{"formula": "Ni4 O3", "sg": "P2/m", "xc": "r²SCAN", "modulus of elasticity in shear [GPa]": 78, "Young's modulus of elasticity [GPa]": 206}
{"formula": "B1 F16 Mg6 Rb1", "sg": "P2_1/m", "xc": "r²SCAN", "mass density [g cm⁻³]": 3.00, "ΔE vs. competing phases [meV per atom]": 41, "cohesive energy Ec [eV/atom]": 4.95}
{"formula": "SrLa2NiS2", "sg": "Cmcm", "xc": "r²SCAN", "net magnetic moment μ [Bohr magnetons per atom]": 0.0}
{"formula": "ZnIn2SnN4", "sg": "Pmn21", "case": "(010) surface", "xc": "the study of adsorption in HSE06+D4 (starting from r2SCAN+rVV10's structures)", "adsorption energy ΔE_S calculated with HSE06+D4 [eV]": -0.64}